First-principles data

We ran rev-vdW-DF2 on the band of the skeletal bend at C bonded to four Si (mixed with the motion of the slab's own bonds; symmetric Si-C stretch of C bonded to four Si; one mode per cell) at the reacting site after the step SiH2Cl2(g) → SiHCl2* + H* (at the two atoms of one dimer (bare Si and bare C)) on (2×1) reconstruction of clean Si(001) (lateral cell size 2.4 nm²) (remark: the product may have lower forms) and found that its harmonic normal-mode frequency is 562 cm-1.

When the band of the C-C stretch of CH bonded to two C and Hf (the higher in wavenumber of 2 such; 2 modes per cell) at the reacting site after the step O-Hf(C5H5)(NMe2)2* → O-HfH(C5H5)(NMe2)* + MeN=CH2 (earlier: HfCp(NMe2)3 binds at O-H and loses NMe2 as HNMe2) on α-cristobalite SiO2(101) with 4.9 single silanols per nm² (1.6 nm² cell) is calculated with DFT-PBEsol (remark: such values missed their lab check in r2SCAN+rVV10; the product may have lower forms), the harmonic freq. (intensity-weighted avg.) is 1377 cm-1.